Simulation summary

[PtCl(OH)₃]2- in aqueous media, square-planar coordination, spin singlet | ωB97M-V/SMD//B3LYP-D4 with no outer waters | platinum–chlorine Wiberg bond order (WBO): 0.42 | WBI_min(Pt–OH): 0.42 | greatest Wiberg bond index from Pt to a hydroxido ligand: 0.44